formula; space group; case; method; remark; result
orthorhombic TaMoS2Se2; Pmc21; -; N12; -; DOS near EF (about ±0.4 eV) 0.502 states/eV per atom
monoclinic Ag3SbTe4; C2/m; polonium at the tellurium position (Po_Te) (next to 4 Ag and 2 Sb), substitution level 1/12; SCAN+rVV10; -; DOS near EF (about ±0.4 eV) 0.418 states/eV per atom
TaPt; Pmma; Al substituting for Pt, 1 in 16; GGA-PBEsol; -; DOS near EF (about ±0.4 eV) 0.725 states/eV per atom
orthorhombic CuGe3As4; Pmn21; antimony at the arsenic position (Sb_As) (site 1 of 3), substitution level 1/16; vdW-DF2; -; DOS near EF (about ±0.4 eV) 0.298 states/eV per atom
Ca2Cu3ZnGe4; P-4m2; neutral Ge vacancy (site 3 of 3), 30-atom cell; HSE; -; DOS near EF (about ±0.4 eV) 0.331 states/eV per atom
tetragonal RuZnSn4; I4/mcm; neutral zinc on the ruthenium site (Zn_Ru), 24-atom supercell; GGA-PBEsol; -; DOS near EF (about ±0.4 eV) 0.424 states/eV per atom
Ga8Al2AsPSb8; Cm; -; GGA-PBEsol; -; "DOS near EF (about ±0.4 eV) 0.052 states/eV per atom; ΔE_mix vs. R3m Ga4AlAsSb4 and R3m Ga4AlPSb4 -0.420 meV per atom"
tetragonal Sr2Cu4GaSn3; P-4m2; neutral tin vacancy (V_Sn) (4-fold site), 30-atom supercell; GGA-PBEsol; -; DOS near EF (about ±0.4 eV) 0.453 states/eV per atom
cubic CdO; Fm-3m; -; M11-L; doubtful: the average over energy may be far from the value at the Fermi level itself, and can even change the other way; DOS near EF (about ±0.4 eV) 0.107 states/eV per atom
tetragonal Sr2Zn7In; P-4m2; neutral strontium vacancy (V_Sr), 30-atom supercell; LDA; -; DOS near EF (about ±0.4 eV) 0.477 states/eV per atom
Ag14GaGe; Amm2; neutral N interstitial, 32-atom cell; SCAN+rVV10; -; DOS near EF (about ±0.4 eV) 0.264 states/eV per atom
monoclinic TiPt4Pd3Si8; Pm; cobalt at the platinum position (Co_Pt) (site 3 of 4), substitution level 1/8; TM; -; DOS near EF (about ±0.4 eV) 0.396 states/eV per atom
hexagonal TbCuSi; P63/mmc; neutral copper vacancy (V_Cu), 24-atom supercell; r²SCAN; -; "DOS near EF (about ±0.4 eV) 0.535 states/eV per atom; degree of spin polarisation around EF -24.42 %; total spin magnetic moment of the cell 48.46 μ_B; largest single-site spin moment (m_max) 5.873 μ_B"
tetragonal Ti2PdIn; P4/mmm; -; HSE12s; -; DOS near EF (about ±0.4 eV) 0.900 states/eV per atom
trigonal HfPt4Se10; P-3m1; neutral selenium vacancy (V_Se) (site 1 of 5), 45-atom supercell; SOGGA; -; DOS near EF (about ±0.4 eV) 0.250 states/eV per atom
cubic LaYAuZn; F-43m; -; HSE12s; -; DOS near EF (about ±0.4 eV) 0.689 states/eV per atom